Compound; Symmetry; System; Functional; Mean distance to the nearest neighbour [Å]; Distance between the film's outermost nuclei [Å]; Shortest distance between two atoms [Å]
Ru3Ga; P63/mmc; (0001) surface, 8.7 Å film; DFT-PBE; 2.623; 6.968; 2.592